compound	space group	method	result
RbRuH2Cl8	P-1	r²SCAN+rVV10	average Bader charge of Rb 0.89 e; average Bader charge of Ru 1.58 e; average Bader charge of H 0.38 e; average Bader charge of Cl -0.40 e
YMgAlGe2	P3m1, trigonal	DFT-r2SCAN	average Bader charge of Y 1.73 e; average Bader charge of Mg 1.57 e; average Bader charge of Al 1.54 e; average Bader charge of Ge -2.42 e
Rb2LiGeBr5	Cmc2_1, orthorhombic	r²SCAN+rVV10	average Bader charge of Rb 0.84 e; average Bader charge of Li 0.90 e; average Bader charge of Ge 1.01 e; average Bader charge of Br -0.72 e
Nd(HSeO3)(SeO3)·2H2O	P212121	r²SCAN+rVV10	average Bader charge of Nd 2.33 e; average Bader charge of H 0.63 e; average Bader charge of Se 2.09 e; average Bader charge of O -1.21 e
La3FeAlS7	P63	DFT-r2SCAN	average Bader charge of La 1.96 e; average Bader charge of Fe 1.08 e; average Bader charge of Al 2.35 e; average Bader charge of S -1.33 e
CaSnGe	Cmcm	DFT-r2SCAN	average Bader charge of Ca 1.37 e; average Bader charge of Sn -0.38 e; average Bader charge of Ge -0.99 e
Rb3Co2H9	P6_3/mmc, hexagonal	DFT-r2SCAN	average Bader charge of Rb 0.82 e; average Bader charge of Co 0.50 e; average Bader charge of H -0.38 e
ZrAu6In	Pmm2, orthorhombic	DFT-r2SCAN	average Bader charge of Zr 1.86 e; average Bader charge of Au -0.48 e; average Bader charge of In 1.00 e
Ti2FeNiRh2Al2	P-4m2, tetragonal	DFT-r2SCAN	average Bader charge of Ti 1.45 e; average Bader charge of Fe -0.92 e; average Bader charge of Ni -1.01 e; average Bader charge of Rh -2.21 e; average Bader charge of Al 1.72 e
Pd2PtCu2Au2	C2/m, monoclinic	DFT-r2SCAN	average Bader charge of Pd -0.02 e; average Bader charge of Pt -0.32 e; average Bader charge of Cu 0.38 e; average Bader charge of Au -0.20 e
CsBaHgF6	Imma	DFT-r2SCAN	average Bader charge of Cs 0.94 e; average Bader charge of Ba 1.73 e; average Bader charge of Hg 1.59 e; average Bader charge of F -0.71 e
Ti3Ni2IrGa3	P-62m, hexagonal	DFT-r2SCAN	average Bader charge of Ti 1.36 e; average Bader charge of Ni -1.08 e; average Bader charge of Ir -1.46 e; average Bader charge of Ga -0.16 e
Y2HfSi2	P4/mbm	DFT-r2SCAN	average Bader charge of Y 1.52 e; average Bader charge of Hf 0.55 e; average Bader charge of Si -1.80 e
KBaHg6	P-6m2, hexagonal	DFT-r2SCAN	average Bader charge of K 0.77 e; average Bader charge of Ba 1.31 e; average Bader charge of Hg -0.35 e
Li2MgH4	Pbam, orthorhombic	DFT-r2SCAN	average Bader charge of Li 0.88 e; average Bader charge of Mg 1.67 e; average Bader charge of H -0.86 e
C4H10Cl4S2Te	P2_1, monoclinic	r²SCAN+rVV10	average Bader charge of C -0.14 e; average Bader charge of H 0.10 e; average Bader charge of Te 1.67 e; average Bader charge of S 0.04 e; average Bader charge of Cl -0.55 e